Calculated properties

Task: estimate the r2SCAN+rVV10 result for FeB-type YPt (space group Pnma).
Answer: shear modulus μ 37 GPa and elastic modulus (E) 101 GPa

Task: estimate the DFT (r2SCAN) result for Si2Se (space group Cmcm).
Answer: high-frequency dielectric constant ε∞ (r2SCAN) 7.88

Task: estimate the DFT (r2SCAN) result for Sr2Ge3 (space group Cmcm).
Answer: average volume per atom 27.2 Å3/atom

Q: What does DFT (r2SCAN) give for La3BiTe2 (space group Cmmm)?
A: The plasma frequency anisotropy ωp,mid/ωp,max along the principal axes is 0.99, the flat-surface solar absorptance is 62 %, the luminous transmittance in daylight (10 nm film) is 57 %, the plasmonic quality factor −ε1/ε2 at 633 nm is 0.00, the reflectance at 633 nm is 26 % and the reflectance contrast between polarisations at 633 nm is 2 points.

Task: estimate the r2SCANh result for Cd2Ti3O8 (space group P63mc).
Answer: optical permittivity ε_opt 4.75, frequency of the lowest-lying optic mode at the zone centre -68 cm⁻¹ and frequency of the highest optical mode at the Γ point (LO–TO splitting included) 736 cm⁻¹

Q: What does DFT (r2SCAN) give for TiW3 (space group Immm)?
A: The plasma frequency anisotropy ωp,mid/ωp,max along the principal axes is 0.96, the flat-surface solar absorptance is 37 %, the luminous transmittance in daylight (200 nm film) is 0.00 %, the plasmonic quality factor −ε1/ε2 at 555 nm is 0.00, the reflectance at 555 nm is 56 % and the reflectance contrast between polarisations at 555 nm is 4 points.

Q: What does DFT (r2SCAN) give for In3Se2 (space group R-3m)?
A: The net transport spin polarization along the majority-spin direction is 0.00 %, the smallest principal value of the plasma frequency tensor is 3.51 eV, the largest principal value of the plasma frequency tensor is 3.66 eV, the ρλ product is 29.5 10⁻¹⁶ Ω m², the ρλ along the best axis is 28.2 10⁻¹⁶ Ω m² and the resistivity scaling figure of merit ρ0 × λ (worst axis) is 32.4 10⁻¹⁶ Ω m².

Task: estimate the DFT (r2SCAN) result for LiCu5I6 (space group C2).
Answer: calculated Kane energy at the minimum direct band gap 4.57 eV